According to r2SCAN with HSE06 band edges, Sr_i in Sr2TiO(PO4)2 (space group Cc, No. 9) (remark: further charges may be stable) has a unpaired electrons (charge +2) of 0.00 and a unpaired electrons (charge +1) of 1.
According to r2SCAN+rVV10 with HSE06 band edges, Te_i in GaAlTe3 (space group Cc, No. 9) has a zero phonon line (electron capture at charge +1) of 1.07 eV, a relaxation energy (electron capture at charge +1) of 0.18 eV, an emission peak if radiative (electron capture at charge +1) of 0.89 eV and an emission width at 300 K (electron capture at charge +1) of 0.24 eV.